Simulation summary

- Fe3Al (triiron aluminide) in P63/mmc, no. 194, at 12 GPa: MEAM (force field) enthalpy relative to the Fm-3m structure 1.84 meV/atom
- In2Cu in I4/mcm, at 20 GPa: DFT (LDA) (remark: doubtful: it includes the strain energy of another functional's geometry) enthalpy relative to the Fm-3m structure -103.2 meV/atom